DFT results

LiIn₃AlGeSb₃ (Cm), gap: G0W0, wavelength: 365, period: 100, width: 30, height: 150 by Meep, on r2SCAN with the gap of G0W0@r2SCAN -> wire-grid extinction ratio at 365 nm 63.6 dB, wire-grid transmittance at 365 nm 57 %
Ti3BeB5 (Cmcm) by r2SCAN -> shear modulus 241 GPa, Young's modulus 539 GPa
Cu₃Sc₂GaO₆ (P6₃/mcm) by r2SCAN+U -> formation energy -2.3 eV/atom
Fe₂Ga₅Ge (P1̄) by r2SCAN -> magnetic moment 0.0 μB/atom
TiW₃Si₈ (P4/mmm) by r2SCAN -> shear modulus 184 GPa, Young's modulus 427 GPa
ternary skutterudite Ge₃Ir₂S₃, (101̄4)-oriented surface by r2SCAN+rVV10 -> surface energy 1.6 J/m2
TeO (P42/mmc) by r2SCAN -> formation energy -0.2 eV/atom
LaPd₂PtB (P4mm) by r2SCAN -> resistivity at 300 K of a square wire 8 nm wide in r2SCAN 38.8 μΩ cm
HfNb₂S₉ (P2₁/m) by vdW-DF-cx -> magnetic moment 0.0 μB/atom
KAgGaAlO₄ (P2₁) by r2SCAN+rVV10, averaged at 300 K -> mean hole mass 6.29 mₑ
Ca2TiNbO6 (P21/c) by r2SCAN+rVV10 -> shear modulus 99 GPa, Young's modulus 252 GPa
Pb2FeNbO6 (R3) by PBEsol+U -> largest harvesting figure e31,f²/ε 45.2 GPa
Y2Re3Ru (P63/mmc) by r2SCAN -> density 12.64 g/cm³, energy above competing phases 3 meV/atom, cohesive energy 6.45 eV/atom, states at Fermi level 1.03 per eV per atom
ZnInAlO₄ (Cmcm) by G0W0 with spin-orbit coupling -> calculated band gap 4.0 eV
Hg₄ZnAs₂Br₄ (I4̄), wavelength: 355, thickness: 2000, diameter: 80, bias: 5, gap: HSE06, bands: semilocal by a photodiode's simulation (drift-diffusion, with HSE06's gap and AMSET on r2SCAN's bands) -> quantum efficiency at 355 nm 100 %
Mg₃GeTe (P3m1) by r2SCAN+rVV10 -> density 3.66 g/cm³, energy above competing phases 115 meV/atom, cohesive energy 2.91 eV/atom
Ag₃GeF₇ (Cm) by PBEsol, with HSE06's band energies -> ambipolar mobility 1.0 cm²/(V s)
CaPtO₃ (Cmcm), temperature: 300 by Boltzmann equation in the hybrid HSE06 -> mean lattice thermal conductivity at 300 K by the Boltzmann equation in HSE06 26.79 W/(m K), lattice thermal conductivity in HSE06 at 300 K in the worst direction 11.51 W/(m K), ratio of the lattice thermal conductivity in HSE06 at 300 K in the best direction to that in the worst 4, mean width of the phonons, as a share of their frequency, in HSE06 at 300 K 0.8 %, share of the lattice thermal conductivity that is tunnelling between modes at 300 K by the Boltzmann equation in HSE06 0.74 %
YTe₂ (C2/m) by r2SCAN -> shear modulus 17 GPa, Young's modulus 43 GPa
Ca₂Ge₃O₈ (C2/m), (110)-oriented surface by r2SCAN -> surface energy 1.0 J/m2
InGaP₂ (Pmc2₁) by r2SCAN+rVV10 -> density 4.52 g/cm³, energy above competing phases 26 meV/atom, cohesive energy 3.60 eV/atom
Rb₄O (I4/mmm) by r2SCAN -> contrast of the reflectance between polarisations at 633 nm 8 points
GaAl₄Sb₅ (Imm2) by r2SCAN+rVV10 -> formation energy -0.2 eV/atom
MnTiGeO₅ (P1̄) by derived from displacements and Berry phases for the dielectric response (r2SCAN+U) -> lowest polar vibration 94 cm⁻¹
NaAg3Ti2S6 (P31m) by r2SCAN+rVV10 -> magnetic moment 0.0 μB/atom
Sn₄P₃ (R3̄m) by PBEsol -> bulk modulus 61 GPa
WGaSi (P4/nmm) by r2SCAN -> volume 14 Å³/atom
Y₃GaTe₆ (Cmc2₁), temperature: 300 by r2SCAN -> lattice thermal conductivity along c at 300 K by the Boltzmann equation in r2SCAN 1.55 W/(m K)
Cs4AgNi2AuO8 (Cm), temperature: 300 by HSE06 (remark: without scattering by spins) -> lattice thermal conductivity in its best direction at 300 K by the Boltzmann equation in HSE06 4.30 W/(m K), mean lattice thermal conductivity with one isotope of each element at 300 K by the Boltzmann equation in HSE06 1.91 W/(m K), lattice thermal conductivity along a at 300 K by the Boltzmann equation in HSE06 0.79 W/(m K), lattice thermal conductivity along b at 300 K by the Boltzmann equation in HSE06 0.54 W/(m K), lattice thermal conductivity along c at 300 K by the Boltzmann equation in HSE06 4.30 W/(m K)
LiCu₂Bi₇Sb₂ (P3m1) by r2SCAN+rVV10 -> magnetic moment 0.0 μB/atom
Mg₄Zr₁₅O₃₄ (P1̄) by r2SCAN -> formation energy -3.6 eV/atom
ZnPtO₂ (P4̄m2), (102)-oriented surface by r2SCAN -> surface energy 1.4 J/m2